PBEsol + Boltzmann transport with a constant mean free path run on MgRh6P4 [P-6m2], r2SCAN structure (remark: not checked against measurements) finished: transverse orbital magnetoresistance Δρ/ρ (averaged over three axes, with field times mean free path at 100 T nm) = 2.8 %, transverse orbital magnetoresistance Δρ/ρ (averaged over three axes, with field times mean free path at 1000 T nm) = 75 %, longitudinal orbital magnetoresistance Δρ/ρ (averaged over three axes, with field times mean free path at 100 T nm) = 1.5 %, longitudinal orbital magnetoresistance Δρ/ρ (averaged over three axes, with field times mean free path at 1000 T nm) = 23 %
r2SCAN + Boltzmann transport with a constant mean free path run on Rb3Cu8S6 [C2/m], r2SCAN-optimized geometry with lattice parameters b < c < a (remark: not checked against measurements) finished: transverse orbital magnetoresistance Δρ/ρ (averaged over three axes, with field times mean free path at 100 T nm) = 1.9 %, transverse orbital magnetoresistance Δρ/ρ (averaged over three axes, with field times mean free path at 1000 T nm) = 48 %, longitudinal orbital magnetoresistance Δρ/ρ (averaged over three axes, with field times mean free path at 100 T nm) = 1.6 %, longitudinal orbital magnetoresistance Δρ/ρ (averaged over three axes, with field times mean free path at 1000 T nm) = 34 %
r2SCAN + SOC + Boltzmann transport with a constant mean free path run on CaGa2Al2 [I4/mmm], cell and coordinates from the r²SCAN meta-GGA (remark: not checked against measurements) finished: transverse orbital magnetoresistance Δρ/ρ (averaged over three axes, with field times mean free path at 100 T nm) = 3.8 %, transverse orbital magnetoresistance Δρ/ρ (averaged over three axes, with field times mean free path at 1000 T nm) = 71 %, longitudinal orbital magnetoresistance Δρ/ρ (averaged over three axes, with field times mean free path at 100 T nm) = 1.9 %, longitudinal orbital magnetoresistance Δρ/ρ (averaged over three axes, with field times mean free path at 1000 T nm) = 22 %
PBEsol + Boltzmann transport with a constant mean free path run on YRh3 [P63/mmc], r2SCAN structure (remark: not checked against measurements) finished: transverse orbital magnetoresistance Δρ/ρ (averaged over three axes, with field times mean free path at 100 T nm) = 3.9 %, transverse orbital magnetoresistance Δρ/ρ (averaged over three axes, with field times mean free path at 1000 T nm) = 68 %, longitudinal orbital magnetoresistance Δρ/ρ (averaged over three axes, with field times mean free path at 100 T nm) = 1.5 %, longitudinal orbital magnetoresistance Δρ/ρ (averaged over three axes, with field times mean free path at 1000 T nm) = 17 %
r2SCAN + Boltzmann transport with a constant mean free path run on D019 Al3Y [P63/mmc], cell and coordinates from the r²SCAN meta-GGA (remark: not checked against measurements) finished: transverse orbital magnetoresistance Δρ/ρ (averaged over three axes, with field times mean free path at 100 T nm) = 2.5 %, transverse orbital magnetoresistance Δρ/ρ (averaged over three axes, with field times mean free path at 1000 T nm) = 58 %, longitudinal orbital magnetoresistance Δρ/ρ (averaged over three axes, with field times mean free path at 100 T nm) = 1.3 %, longitudinal orbital magnetoresistance Δρ/ρ (averaged over three axes, with field times mean free path at 1000 T nm) = 31 %
r2SCAN + Boltzmann transport with a constant mean free path run on C40 NbSi2 [P6222], cell and coordinates from the r²SCAN meta-GGA (remark: not checked against measurements) finished: transverse orbital magnetoresistance Δρ/ρ (averaged over three axes, with field times mean free path at 100 T nm) = 0.59 %, transverse orbital magnetoresistance Δρ/ρ (averaged over three axes, with field times mean free path at 1000 T nm) = 26 %, longitudinal orbital magnetoresistance Δρ/ρ (averaged over three axes, with field times mean free path at 100 T nm) = 0.46 %, longitudinal orbital magnetoresistance Δρ/ρ (averaged over three axes, with field times mean free path at 1000 T nm) = 19 %
r2SCAN + Boltzmann transport with a constant mean free path run on D024 TiPt3 [P63/mmc], cell and coordinates from the r²SCAN meta-GGA (remark: not checked against measurements) finished: transverse orbital magnetoresistance Δρ/ρ (averaged over three axes, with field times mean free path at 100 T nm) = 3.3 %, transverse orbital magnetoresistance Δρ/ρ (averaged over three axes, with field times mean free path at 1000 T nm) = 100 %, longitudinal orbital magnetoresistance Δρ/ρ (averaged over three axes, with field times mean free path at 100 T nm) = 0.62 %, longitudinal orbital magnetoresistance Δρ/ρ (averaged over three axes, with field times mean free path at 1000 T nm) = 9.1 %
r2SCAN + Boltzmann transport with a constant mean free path run on alpha-Ta5Si3 [I4/mcm], r2SCAN structure (remark: not checked against measurements) finished: transverse orbital magnetoresistance Δρ/ρ (averaged over three axes, with field times mean free path at 100 T nm) = 3.6 %, transverse orbital magnetoresistance Δρ/ρ (averaged over three axes, with field times mean free path at 1000 T nm) = 65 %, longitudinal orbital magnetoresistance Δρ/ρ (averaged over three axes, with field times mean free path at 100 T nm) = 2.0 %, longitudinal orbital magnetoresistance Δρ/ρ (averaged over three axes, with field times mean free path at 1000 T nm) = 28 %
r2SCAN + Boltzmann transport with a constant mean free path run on YRe2 [P63/mmc], r2SCAN structure (remark: not checked against measurements) finished: transverse orbital magnetoresistance Δρ/ρ (averaged over three axes, with field times mean free path at 100 T nm) = 2.2 %, transverse orbital magnetoresistance Δρ/ρ (averaged over three axes, with field times mean free path at 1000 T nm) = 51 %, longitudinal orbital magnetoresistance Δρ/ρ (averaged over three axes, with field times mean free path at 100 T nm) = 0.89 %, longitudinal orbital magnetoresistance Δρ/ρ (averaged over three axes, with field times mean free path at 1000 T nm) = 11 %
PBEsol + Boltzmann transport with a constant mean free path run on alpha-Ta3Ge, cell and coordinates from the r²SCAN meta-GGA (remark: not checked against measurements) finished: transverse orbital magnetoresistance Δρ/ρ (averaged over three axes, with field times mean free path at 100 T nm) = 4.6 %, transverse orbital magnetoresistance Δρ/ρ (averaged over three axes, with field times mean free path at 1000 T nm) = 130 %, longitudinal orbital magnetoresistance Δρ/ρ (averaged over three axes, with field times mean free path at 100 T nm) = 1.4 %, longitudinal orbital magnetoresistance Δρ/ρ (averaged over three axes, with field times mean free path at 1000 T nm) = 23 %
LAK + Boltzmann transport with a constant mean free path run on LuNiGa [Pnma], r2SCAN-optimized geometry with lattice parameters b < a < c (remark: not checked against measurements) finished: transverse orbital magnetoresistance Δρ/ρ (averaged over three axes, with field times mean free path at 100 T nm) = 2.1 %, transverse orbital magnetoresistance Δρ/ρ (averaged over three axes, with field times mean free path at 1000 T nm) = 45 %, longitudinal orbital magnetoresistance Δρ/ρ (averaged over three axes, with field times mean free path at 100 T nm) = 1.2 %, longitudinal orbital magnetoresistance Δρ/ρ (averaged over three axes, with field times mean free path at 1000 T nm) = 22 %
r2SCAN + SOC + Boltzmann transport with a constant mean free path run on La2Rh7 [R-3m], cell and coordinates from the r²SCAN meta-GGA (remark: not checked against measurements) finished: transverse orbital magnetoresistance Δρ/ρ (averaged over three axes, with field times mean free path at 100 T nm) = 4.3 %, transverse orbital magnetoresistance Δρ/ρ (averaged over three axes, with field times mean free path at 1000 T nm) = 80 %, longitudinal orbital magnetoresistance Δρ/ρ (averaged over three axes, with field times mean free path at 100 T nm) = 2.1 %, longitudinal orbital magnetoresistance Δρ/ρ (averaged over three axes, with field times mean free path at 1000 T nm) = 30 %
r2SCAN + Boltzmann transport with a constant mean free path run on NbNiB2 [Pnma], r2SCAN-optimized geometry with lattice parameters b < a < c (remark: not checked against measurements) finished: transverse orbital magnetoresistance Δρ/ρ (averaged over three axes, with field times mean free path at 100 T nm) = 1.9 %, transverse orbital magnetoresistance Δρ/ρ (averaged over three axes, with field times mean free path at 1000 T nm) = 45 %, longitudinal orbital magnetoresistance Δρ/ρ (averaged over three axes, with field times mean free path at 100 T nm) = 0.69 %, longitudinal orbital magnetoresistance Δρ/ρ (averaged over three axes, with field times mean free path at 1000 T nm) = 15 %
r2SCAN + SOC + Boltzmann transport with a constant mean free path run on Zr2PdSb3 [P-4m2], cell and coordinates from the r²SCAN meta-GGA (remark: not checked against measurements) finished: transverse orbital magnetoresistance Δρ/ρ (averaged over three axes, with field times mean free path at 100 T nm) = 2.9 %, transverse orbital magnetoresistance Δρ/ρ (averaged over three axes, with field times mean free path at 1000 T nm) = 82 %, longitudinal orbital magnetoresistance Δρ/ρ (averaged over three axes, with field times mean free path at 100 T nm) = 1.0 %, longitudinal orbital magnetoresistance Δρ/ρ (averaged over three axes, with field times mean free path at 1000 T nm) = 11 %
LAK + Boltzmann transport with a constant mean free path run on Y4Rh9Si5 [R-3m], cell and coordinates from the r²SCAN meta-GGA (remark: not checked against measurements) finished: transverse orbital magnetoresistance Δρ/ρ (averaged over three axes, with field times mean free path at 100 T nm) = 3.9 %, transverse orbital magnetoresistance Δρ/ρ (averaged over three axes, with field times mean free path at 1000 T nm) = 76 %, longitudinal orbital magnetoresistance Δρ/ρ (averaged over three axes, with field times mean free path at 100 T nm) = 1.7 %, longitudinal orbital magnetoresistance Δρ/ρ (averaged over three axes, with field times mean free path at 1000 T nm) = 32 %
PBEsol + Boltzmann transport with a constant mean free path run on LaPd2Al2 [P4/nmm], r2SCAN structure (remark: not checked against measurements) finished: transverse orbital magnetoresistance Δρ/ρ (averaged over three axes, with field times mean free path at 100 T nm) = 3.1 %, transverse orbital magnetoresistance Δρ/ρ (averaged over three axes, with field times mean free path at 1000 T nm) = 72 %, longitudinal orbital magnetoresistance Δρ/ρ (averaged over three axes, with field times mean free path at 100 T nm) = 1.6 %, longitudinal orbital magnetoresistance Δρ/ρ (averaged over three axes, with field times mean free path at 1000 T nm) = 26 %
r2SCAN + Boltzmann transport with a constant mean free path run on IrIn3 [Pnma], DFT-r2SCAN optimised structure, c0 < a0 < b0 (remark: not checked against measurements) finished: transverse orbital magnetoresistance Δρ/ρ (averaged over three axes, with field times mean free path at 100 T nm) = 3.3 %, transverse orbital magnetoresistance Δρ/ρ (averaged over three axes, with field times mean free path at 1000 T nm) = 76 %, longitudinal orbital magnetoresistance Δρ/ρ (averaged over three axes, with field times mean free path at 100 T nm) = 2.3 %, longitudinal orbital magnetoresistance Δρ/ρ (averaged over three axes, with field times mean free path at 1000 T nm) = 38 %
LAK + Boltzmann transport with a constant mean free path run on SrGaSn [P63/mmc], cell and coordinates from the r²SCAN meta-GGA (remark: not checked against measurements) finished: transverse orbital magnetoresistance Δρ/ρ (averaged over three axes, with field times mean free path at 100 T nm) = 1.1 %, transverse orbital magnetoresistance Δρ/ρ (averaged over three axes, with field times mean free path at 1000 T nm) = 65 %, longitudinal orbital magnetoresistance Δρ/ρ (averaged over three axes, with field times mean free path at 100 T nm) = 0.21 %, longitudinal orbital magnetoresistance Δρ/ρ (averaged over three axes, with field times mean free path at 1000 T nm) = 5.9 %
r2SCAN + SOC + Boltzmann transport with a constant mean free path run on Ca3Ag2Al7 [R-3m], cell and coordinates from the r²SCAN meta-GGA (remark: not checked against measurements) finished: transverse orbital magnetoresistance Δρ/ρ (averaged over three axes, with field times mean free path at 100 T nm) = 2.8 %, transverse orbital magnetoresistance Δρ/ρ (averaged over three axes, with field times mean free path at 1000 T nm) = 59 %, longitudinal orbital magnetoresistance Δρ/ρ (averaged over three axes, with field times mean free path at 100 T nm) = 1.1 %, longitudinal orbital magnetoresistance Δρ/ρ (averaged over three axes, with field times mean free path at 1000 T nm) = 19 %
HSE06 + Boltzmann transport with a constant mean free path run on Ti2InN MAX phase, cell and coordinates from the r²SCAN meta-GGA (remark: not checked against measurements) finished: transverse orbital magnetoresistance Δρ/ρ (averaged over three axes, with field times mean free path at 100 T nm) = 1.7 %, transverse orbital magnetoresistance Δρ/ρ (averaged over three axes, with field times mean free path at 1000 T nm) = 44 %, longitudinal orbital magnetoresistance Δρ/ρ (averaged over three axes, with field times mean free path at 100 T nm) = 0.55 %, longitudinal orbital magnetoresistance Δρ/ρ (averaged over three axes, with field times mean free path at 1000 T nm) = 9.4 %
r2SCAN + SOC + Boltzmann transport with a constant mean free path run on Ti5CuSb3 [P63/mcm], cell and coordinates from the r²SCAN meta-GGA (remark: not checked against measurements) finished: transverse orbital magnetoresistance Δρ/ρ (averaged over three axes, with field times mean free path at 100 T nm) = 3.5 %, transverse orbital magnetoresistance Δρ/ρ (averaged over three axes, with field times mean free path at 1000 T nm) = 65 %, longitudinal orbital magnetoresistance Δρ/ρ (averaged over three axes, with field times mean free path at 100 T nm) = 1.2 %, longitudinal orbital magnetoresistance Δρ/ρ (averaged over three axes, with field times mean free path at 1000 T nm) = 18 %
HSE06 + Boltzmann transport with a constant mean free path run on D019 MoRh3, cell and coordinates from the r²SCAN meta-GGA (remark: not checked against measurements) finished: transverse orbital magnetoresistance Δρ/ρ (averaged over three axes, with field times mean free path at 100 T nm) = 1.2 %, transverse orbital magnetoresistance Δρ/ρ (averaged over three axes, with field times mean free path at 1000 T nm) = 37 %, longitudinal orbital magnetoresistance Δρ/ρ (averaged over three axes, with field times mean free path at 100 T nm) = 0.37 %, longitudinal orbital magnetoresistance Δρ/ρ (averaged over three axes, with field times mean free path at 1000 T nm) = 7.0 %
HSE06 + Boltzmann transport with a constant mean free path run on SrZn2Ge2 [I4/mmm], r2SCAN structure (remark: not checked against measurements) finished: transverse orbital magnetoresistance Δρ/ρ (averaged over three axes, with field times mean free path at 100 T nm) = 4.0 %, transverse orbital magnetoresistance Δρ/ρ (averaged over three axes, with field times mean free path at 1000 T nm) = 100 %, longitudinal orbital magnetoresistance Δρ/ρ (averaged over three axes, with field times mean free path at 100 T nm) = 2.0 %, longitudinal orbital magnetoresistance Δρ/ρ (averaged over three axes, with field times mean free path at 1000 T nm) = 24 %
PBEsol + Boltzmann transport with a constant mean free path run on Pd2Sn [Pnma], r2SCAN-optimized geometry with lattice parameters b < a < c (remark: not checked against measurements) finished: transverse orbital magnetoresistance Δρ/ρ (averaged over three axes, with field times mean free path at 100 T nm) = 2.0 %, transverse orbital magnetoresistance Δρ/ρ (averaged over three axes, with field times mean free path at 1000 T nm) = 37 %, longitudinal orbital magnetoresistance Δρ/ρ (averaged over three axes, with field times mean free path at 100 T nm) = 1.4 %, longitudinal orbital magnetoresistance Δρ/ρ (averaged over three axes, with field times mean free path at 1000 T nm) = 24 %